Computed values

rVV10 gives a Sc-for-Zr substitution in Zr2WTiTe8 in P-1 (substituted fraction x = 1/6) a substitution energy of -0.45 eV. PBEsol gives In substituting for Sn in La3Ag4Sn2Ge2 in C2/m (1 in 6) a lattice parameter along the a axis of 8.492 Å, a b-axis lattice constant of 15.28 Å, a cell parameter along the c axis of 4.607 Å, an average distance from the impurity site to the 6 nearest atoms of 2.827 Å and a change in average atomic volume of -0.002 %. HSE06 predicts that a Rb-for-Na substitution (site 1 of 2) in Na3Mg2BiO6 in C2/m (substituted fraction x = 1/12) (remark: doubtful) has a calculated maximum gap around the Fermi energy of 3.581 eV. PBEsol gives TaNbN in Cm a density of electronic states g(E) within roughly 0.4 eV on either side of the Fermi level of 0.396 states/eV per atom.